First-principles data

* gas-phase ion-pair formation e⁻ + SiMe(NCO) → SiMe⁺ + NCO⁻ + e⁻: PBE0-D3(BJ)//ωB97X-D3(BJ) (remark: not checked against measurements) thermodynamic energy threshold E_thr at 0 K 8.44 eV
* gas-phase reaction e + C2HF → CH⁺ + CF + 2e, parent molecule: fluoroacetylene: r²SCAN-D4//ωB97X-D3(BJ) thermodynamic energy threshold E_thr at 0 K 18.53 eV
* gas-phase negative ion formation via e⁻ + InOF → InO⁻ + F: ωB97M-V//ωB97X-D3(BJ) (remark: not checked against measurements) thermodynamic energy threshold E_thr at 0 K 1.78 eV
* the gas-phase dissociative ionization e⁻ + V(O)H → VH⁺ + O + 2 e⁻: r²SCAN-D4//ωB97X-D3(BJ) (remark: not checked against measurements) thermodynamic energy threshold E_thr at 0 K 13.71 eV
* electron-induced dipolar dissociation of gaseous HfF4(CO) into F⁻ and HfF3(CO)⁺: B2GP-PLYP-D3(BJ)//ωB97X-D3(BJ) (remark: not checked against measurements) thermodynamic energy threshold E_thr at 0 K 10.42 eV
* the gas-phase dissociative ionization e⁻ + H2NCH2CH2NH2 → NH2CHCH2NH2⁺ + H + 2 e⁻, parent molecule: ethylenediamine: PBE0-D3(BJ)//ωB97X-D3(BJ) thermodynamic energy threshold E_thr at 0 K 9.12 eV
* gas-phase dissociative ionization e⁻ + PHMe → PMe⁺ + H + 2 e⁻: ωB97M-V//ωB97X-D3(BJ) (remark: not checked against measurements) thermodynamic energy threshold E_thr at 0 K 11.90 eV
* gas-phase dissociative ionization e⁻ + GaH3(thf) → GaH3⁺ (as loosely held pieces) + THF + 2 e⁻, thf: tetrahydrofuran: ωB97M-V//ωB97X-D3(BJ) (remark: not checked against measurements) thermodynamic energy threshold E_thr at 0 K 10.95 eV
* gas-phase negative ion formation via e⁻ + MnOBr → MnBr⁻ + O: ωB97M-V//ωB97X-D3(BJ) (remark: not checked against measurements; spin-contaminated) thermodynamic energy threshold E_thr at 0 K 2.42 eV
* gas-phase EI fragmentation pathway SbF2Cl + e⁻ → SbF2 + Cl⁺ + 2e⁻: B2GP-PLYP-D3(BJ)//ωB97X-D3(BJ) (remark: not checked against measurements) thermodynamic energy threshold E_thr at 0 K 16.45 eV
* gas-phase negative ion formation via e⁻ + GaCl2(NH3) → GaCl(NH3) + Cl⁻: r²SCAN-D4//ωB97X-D3(BJ) (remark: not checked against measurements) thermodynamic energy threshold E_thr at 0 K -0.79 eV
* gas-phase dissociative ionization e⁻ + Ga(OEt) → Ga + OEt⁺ (rearranged) + 2 e⁻: r²SCAN-D4//ωB97X-D3(BJ) (remark: not checked against measurements) thermodynamic energy threshold E_thr at 0 K 10.36 eV
* gas-phase negative ion formation via e⁻ + SeCl(SH) → Se(SH) + Cl⁻: r²SCAN-D4//ωB97X-D3(BJ) (remark: not checked against measurements) thermodynamic energy threshold E_thr at 0 K -1.17 eV
* gas-phase EI fragmentation pathway PbOF + e⁻ → PbO + F⁺ + 2e⁻: PBE0-D3(BJ)//ωB97X-D3(BJ) (remark: not checked against measurements) thermodynamic energy threshold E_thr at 0 K 20.33 eV
* the gas-phase dissociative electron attachment e⁻ + RhCp(CO)(OH2) → RhCp(CO)⁻ + H2O: B2GP-PLYP-D3(BJ)//ωB97X-D3(BJ) (remark: not checked against measurements) thermodynamic energy threshold E_thr at 0 K -0.85 eV
* gas-phase dissociative ionization e⁻ + EtSH → C2H5⁺ + SH + 2 e⁻, parent molecule: ethanethiol: B2GP-PLYP-D3(BJ)//ωB97X-D3(BJ) (remark: not checked against measurements) thermodynamic energy threshold E_thr at 0 K 11.11 eV
* gas-phase negative ion formation via e⁻ + HOBr → OH⁻ + Br: PBE0-D3(BJ)//ωB97X-D3(BJ) (remark: not checked against measurements) thermodynamic energy threshold E_thr at 0 K 0.47 eV
* gas-phase dissociative electron attachment e⁻ + SnH2Me2 → SnH2Me + CH3⁻: r²SCAN-D4//ωB97X-D3(BJ) (remark: not checked against measurements) thermodynamic energy threshold E_thr at 0 K 2.81 eV
* dipolar dissociation (DD) channel e + VH4 → H⁻ + [VH3]⁺ + e (gas phase, rearranged cation): ωB97M-V//ωB97X-D3(BJ) (remark: not checked against measurements) thermodynamic energy threshold E_thr at 0 K 7.73 eV
* the gas-phase dissociative electron attachment e⁻ + Mo(NtBu)2H2 → Mo(NtBu)H2 + NtBu⁻: B2GP-PLYP-D3(BJ)//ωB97X-D3(BJ) (remark: not checked against measurements; the double hybrid and the other functionals disagree) thermodynamic energy threshold E_thr at 0 K 5.47 eV
* process e⁻ + Sb(SH)2 → Sb(SH) + SH⁻ (dissociative attachment, gas phase): r²SCAN-D4//ωB97X-D3(BJ) (remark: not checked against measurements) thermodynamic energy threshold E_thr at 0 K 0.24 eV
* gas-phase dissociative electron attachment e⁻ + MoCpH(CO) → MoCp(CO) + H⁻: r²SCAN-D4//ωB97X-D3(BJ) (remark: not checked against measurements; a ground state's spin is unsure) thermodynamic energy threshold E_thr at 0 K 2.00 eV
* gas-phase negative ion formation via e⁻ + OsI3 → OsI2⁻ + I: B2GP-PLYP-D3(BJ)//ωB97X-D3(BJ) (remark: not checked against measurements) thermodynamic energy threshold E_thr at 0 K -0.53 eV
* gas-phase dissociative ionization e⁻ + GaMe2(SMe) → GaMe2 + SMe⁺ + 2 e⁻: ωB97M-V//ωB97X-D3(BJ) (remark: not checked against measurements) thermodynamic energy threshold E_thr at 0 K 12.76 eV